{"compound": "SrCaCu3O5", "space_group": "Imm2", "method": "PBEsol", "remark": "doubtful: the cell and its end members may not have kept one structure", "energy relative to the composition-weighted average of Sr2Cu3O5 and Ca2Cu3O5 in their Immm forms [meV per atom]": 9.358}